DFT results

We ran DFT (LDA) on Al₄NP₂As in R3m, No. 160 and found that its lowest optical phonon frequency at Γ (imaginary shown as negative) is 69.49 1/cm.
We ran rVV10 on Ge₂SSeTe₂ in Pm, No. 6 and found that its lowest optical phonon frequency at Γ (imaginary shown as negative) is 39.24 1/cm.